DFT results

When YSc2NiCu2Al3 [Amm2] is calculated with r2SCAN, the incompressibility is 100 GPa.